Ir2ScO6 (P-31m, #162) was studied in r²SCAN, where its maximum magnetic moment on an individual atom equals 0.62 μ_B, its magnetization equals 0.00 T, its magnitude of the spin polarisation P at the Fermi energy equals 0.00 % and its energy of the lowest non-ferromagnetic order relative to the ferromagnetic state equals -15 meV per magnetic atom.
Dilute-limit Cu incorporation in ZrHf4C5 (I4/m, #87) was studied in r²SCAN, where its enthalpy of dissolution per Cu atom equals 1.98 eV, its dissolution energy of copper at saturation equals 2.01 eV, its change in crystal volume on incorporating a single copper impurity equals 10.0 Å^3 and its heat of solution at saturation minus that from the element equals 0.03 eV.